Simulation summary

compound; space group; system; method; result
La₆Ag₅Al; -; (010)-oriented film, roughly 8 Å in thickness, a {110} face of the cubic parent, outermost silver substituted with gold; HSE; calculated band gap 0.00 eV
Ta8Cr; I4/mmm; (110) surface, 20.6 Å film; r²SCAN; work function 4.86 eV
SrScCuTe3; P21/m; -; DFT-LDA; calculated band gap 0.18 eV
MnFe₇; I4/mmm, tetragonal; -; GGA-PBEsol; "lattice constant a 3.942 Å; lattice constant c 11.12 Å; density 8.572 g/cm³; mean distance to the nearest neighbour 2.407 Å; shortest distance between two atoms 2.404 Å"